Simulation summary

Compound	Case	Functional	Spin-up minus spin-down electron count in the atom's Voronoi cell [electrons]
4H-SiC	manganese on the silicon site (Mn_Si), 4H polytype, charge -2, spin 5/2, on the hexagonal site of Si, about C3v symmetry, nucleus: Si with 4 C at 1.82 to 1.90 Å, 3.08 Å from the atom with the most spin, mean of 9 alike	PBEsol on HSE06 geometries	0.034